{"formula": "clean Si(001)-(2×1) under −3.0% biaxial strain", "case": "neutral Ga atom on Si's site, in-plane supercell area 2.22 nm²", "xc": "r2SCAN+rVV10", "average bond length between a Ga atom in the sixth atomic layer and its host neighbors [Å]": 2.35, "average Ga–host bond length, ninth atomic layer [Å]": 2.35}